crystal  symmetry  theory  V_MLIP (MLIP-relaxed geometry, not DFT-relaxed) [Å³/atom]  energy of formation ΔEf from a machine-learned interatomic potential at the geometry optimized with that potential rather than DFT [eV per atom]  energy relative to competing phases from a machine-learning potential, on a geometry optimized with the potential but not with DFT [meV atom⁻¹]
BaTi26Tc27  No. 221  a learned potential, on a structure that the potential relaxed and DFT didn't  14.94  -0.344  98